Computed values

Crystal	Symmetry	Case	Theory	Remark	Result
SiOCH model surface of methylated a-SiO2 (2.8 Si-CH3/nm², 1.4 OH/nm²)	-	reaction OH* + EtOH → OEt* + H2O (EtOH = ethanol), A = 1.45 nm² per cell	r²SCAN+rVV10	one patch of a glass that a learned potential made; the slab may have a lower form	dTS(H–O) of the bond formed in the reaction 1.32 angstrom; dTS(Si–O) of the bond formed in the reaction 1.79 angstrom; dTS(O–H) of the bond cleaved in the reaction 1.13 angstrom; dTS(Si–O) of the bond cleaved in the reaction 1.86 angstrom; lower bound on the imaginary frequency along the reaction coordinate at the transition state 833 cm-1; zero-point energy of the transition state less that of the separated reactants -0.02 eV
diamond cubic Si	-	Fe–Al complex (Fe_i–Al_Si), charge 0, spin 3/2, about Cs symmetry, nucleus: Fe with 9 Si at 2.45 to 2.80 Å and 1 Al at 2.46 Å, part of the defect and with the most spin	DFT-HSE06	-	Voronoi atomic spin population ρ 2.771 electrons; atomic s spin population ρs (PAW sphere) 0.016 electrons; l = 1 component of the spin population in the atom's PAW sphere 0.015 electrons; d contribution to the site's PAW-sphere spin magnetisation 2.710 electrons
a-In–Ga–Zn–O with cation ratio In:Ga:Zn = 2:1:1	-	O atom (bonded to 3 In; 3.00 Å from the defect) at an O vacancy holding one H (charge -1; as H on metal; the missing O was bonded to 4 In; nearest metals In at 1.9 Å, In at 2.4 Å, In at 2.7 Å, In at 2.9 Å and In at 3.5 Å)	HSE06 on r²SCAN geometries	such values missed their lab check; a learned potential made the glass; it may ionize in a larger cell; metals trap two of the electrons, and in HSE06 such forms are almost never as stable as charge +1	C_Q (e²qQ/h) of ¹⁷O 4.51 MHz
the gas-phase ion-pair formation e⁻ + CaI → Ca⁺ + I⁻ + e⁻	-	-	ωB97M-V//ωB97X-D3(BJ)	not checked against measurements	thermochemical threshold at 0 K 5.81 eV
non-crystalline Si3N4 with 4.3 surface NH2 and 4.3 surface NH per square nanometer	-	HfCl4 adsorbed on a full inhibitor layer of 1,2-ethanedithiol (bound by ethanedithiol + NH2* → C2H5S2* + NH3; 3.4 per nm²), A = 1.16 nm² per cell	rev-vdW-DF2//r²SCAN+rVV10	not checked against measurements; one patch of a glass that a learned potential made; the reference layer relaxed to a lower form; the slab has a lower form	molecular adsorption energy (negative if bound) -1.08 eV
InGaZnO4 quenched into the amorphous state at 270 K ps⁻¹	-	O atom (neighbours Zn at 1.97 Å (which has 4 O), In at 2.07 Å (5 O), Zn at 2.07 Å (4 O), In at 2.20 Å (5 O)), pristine structure from quench run 5	r²SCAN ΔSCF	not checked against measurements; a learned potential made the glass	O 1s binding energy relative to the average for oxygen in the defect-free film 0.52 eV
reaction AlH(CH3)2* + TiCl4* → AlH(CH3)2Cl* + TiCl3* on the Al-terminated Al3Ti(110) surface	-	-	harmonic transition-state theory on r²SCAN+rVV10//rev-vdW-DF2	the same calculation in rev-vdW-DF2 missed its lab check on barriers; may include the slab's own magnetism; the program warned about an electronic state	log10(kf/s⁻¹) at 200 °C, per site at unit coverages 8.2; log10(kf/s⁻¹) at 300 °C, per site at unit coverages 9.2; log10(kf/s⁻¹) at 400 °C, per site at unit coverages 9.8; log₁₀(k_−1/s⁻¹), reverse step, per site with θ = 1 for each reacting adsorbate, T = 300 °C 10.2
CH2NH_ads on ruthenium (10-11)	-	-	rev-vdW-DF2	this method missed its lab check	binding energy to the surface (negative if bound) -2.44 eV; formation energy referenced to gas-phase CH4, NH3 and H2 -0.03 eV
O-transfer step from adsorbed CF3C(O)O to the Rh(211) surface, CF3C(O)O* → CF3CO* + O*	-	-	RPBE//rev-vdW-DF2	not checked against measurements	reaction energy with each species adsorbed separately 0.68 eV
B on Si's site with added H near the interface of HfO2/SiO2 on Si0.75Ge0.25(001) strained to Si	-	3.1 Å into the Si0.75Ge0.25 from interface 1, the upper (001) face of Si0.75Ge0.25 against SiO2	TASK	one site in one model; the same calculation in HSE06 missed its lab check	Fermi level position above the Si0.75Ge0.25 VBM where the stable charge state changes between 0 and -1 0.84 eV
non-crystalline Al2O3 with 7.2 surface OH groups per square nanometer	-	reaction O-[C4H12NSi]* + MoF6 → O-MoF5* + [C4H12NSi]F at a full inhibitor layer of bis(dimethylamino)dimethylsilane (bound by SiMe2(NMe2)2 + H* → SiC4H12N* + C2H7N; 1.8 per nm²), 1.11 nm² periodic slab, gas held at 10 Pa	transition-state theory on optB88-vdW//r²SCAN+rVV10	not checked against measurements; an unconfirmed saddle; one patch of a glass that a learned potential made; the slab has a lower form; with estimated vibrations	log₁₀ of the net reaction rate per surface site (s⁻¹) at 250 °C, side reactions ignored -0.5; log₁₀ of the net reaction rate per surface site (s⁻¹) at 400 °C, side reactions ignored -0.6; log₁₀ of the net reaction rate per surface site (s⁻¹) at 550 °C, side reactions ignored -0.5
the gas-phase dissociation NHCl → NH + Cl	-	-	r²SCAN-D4//ωB97X-D3(BJ)	not checked against measurements	bond dissociation energy (BDE) at 0 K 2.77 eV
the reaction Ta((CH3)3CN)(N(CH3)2)(NH)* → Ta((CH3)3CN)(HN(CH3)2)N* on N-terminated ε-TaN(10-11)	-	-	rev-vdW-DF2	-	dTS(N-H), breaking bond 1.28 angstrom; dTS(N-H), forming bond 1.35 angstrom; ν_imag of the transition state (magnitude, slab frozen) 1324 cm-1; transition-state net Bader charge of the adsorbate -0.43 e; zero-point energy correction to the forward activation energy -0.10 eV
Σ59 (553)[1-10] symmetric tilt grain boundary in rock-salt MgO	-	-	DFT-PBEsol	not checked against measurements	grain boundary formation energy 2.253 J/m^2
the reaction SiCl2F2* → SiClF2* + Cl* on Si-terminated C54-TiSi2(111)	-	-	harmonic transition-state theory on RPBE//rev-vdW-DF2	the reactant is unbound in this method, so this means little	log10 kf(200 °C) in s⁻¹ 3.0; log10 kf(300 °C) in s⁻¹ 4.6; log10 kf(400 °C) in s⁻¹ 5.8
tetragonal PbTiO3	P4mm	Ta interstitial defect	DFT-r2SCAN	the spin is unsure; a lower state may be missing	number of unpaired spins in charge state +1 0.0
bare Pt(111)	-	MoCl5 adsorbed on a full inhibitor layer of (dimethylamino)trimethylsilane (bound by SiMe3(NMe2) → SiC5H14N* + ½ H2; 1.8 per nm²), 1.67 nm² cell	r²SCAN+rVV10	the inhibitors move aside, over an unknown barrier	nearest-neighbour distance from the molecule's Cl to surface Pt 2.40 angstrom; nearest-neighbour distance from the molecule's Mo to surface Pt 2.51 angstrom; height of the precursor Mo atom above the topmost heavy atom of the undisturbed layer -2.5 angstrom; net Bader charge of the adsorbed molecule -0.74 e
P substituting for Cu at the coincidence interface of Al-terminated θ-CuAl2(001) with two sheets of graphene	-	one solute atom per 1.08 nm², matched at 3:20 surface cells, rotated by 15°, graphene strained by 3.5% and -0.4%	rev-vdW-DF2	not checked against measurements; an idealized interface, with no sites tried inside the graphene; the solute relaxes over 1 Å off that site	solute binding energy at the most stable site relative to a substitutional site in bulk CuAl2, negative if bound -0.63 eV
V2N	P-31m	H trapped at a vacancy of N, the lowest of the inequivalent N sites, H next to 6 V	DFT-r2SCAN	-	QTAIM atomic charge q(H) -0.74 e; V_Bader(H) 4.7 Å3
monoclinic HfO2	-	Hf-site Rh, total magnetic moment 1 μB for q = -2 and 0 μB for q = -3, metastable configuration at q = -3	HISS	a lower electronic state was found; one vibration describes it poorly; such values missed their lab check	S (q = -2, from the q = -3 geometry) 97; effective phonon energy ħΩ in charge state -2, along the -2/-3 configuration coordinate 21 meV; S (q = -3, from the q = -2 geometry) 58; effective phonon energy ħΩ in charge state -3, along the -2/-3 configuration coordinate 26 meV
Chevrel phase CaMo6S8	-	DFT-r2SCAN optimised crystal structure	r²SCAN + Boltzmann transport with a constant mean free path	this method missed its lab check	apparent Hall density at T = 295 K based on the magnitude of the average RH 1.02 ×10²² cm⁻³; 295 K Hall mobility per nm of MFP 1.73 cm² V⁻¹ s⁻¹
attack of aqueous F⁻, accompanied by NH4⁺, that breaks the Si–Si bond of the Si cluster model Si(SiH3)F2-SiH3	-	3 additional explicit water molecules, 1 M preassociated etchant, associative pathway	DLPNO-CCSD(T)/CBS//B3LYP-D4 plus ωB97M-V/SMD solvation	this method missed its lab check	Δ‡G at 25 °C (greatest increase from the reactants or any preceding local minimum) 63.4 kJ mol⁻¹; decadic logarithm of the Eyring–Polanyi rate per bond in s⁻¹ at 25 °C with the pre-formed etchant complex at 1 mol dm⁻³ 1.7
isolated Ne⁰–Re⁰ atom pair	-	lowest-energy electronic solution found, vs. two non-interacting atoms	scalar-relativistic r²SCAN	not checked against measurements; lacks spin-orbit coupling, which matters here	energy relative to the separated atoms at R = 1.5 Å 9.524 eV; energy relative to the separated atoms at R = 1.6 Å 6.708 eV; energy relative to the separated atoms at R = 1.8 Å 3.182 eV; energy relative to the separated atoms at R = 2 Å 1.583 eV; energy relative to the separated atoms at R = 2.2 Å 0.840 eV; energy relative to the separated atoms at R = 2.4 Å 0.465 eV
amorphous In-Ga-Zn oxide (In:Ga:Zn = 2:1:2)	-	Zn atom (bonded to 4 O; 3.69 Å from the defect) at interstitial H (charge -1; as H on metal; nearest metals In at 1.9 Å, In at 2.0 Å, Zn at 3.1 Å, Zn at 3.3 Å and Zn at 3.5 Å)	LAK on r²SCAN geometries	such values missed their lab check; a learned potential made the glass; usually not the lowest form at this charge; includes a lasting rearrangement of the glass	⁶⁷Zn quadrupolar coupling constant C_Q 35.0 MHz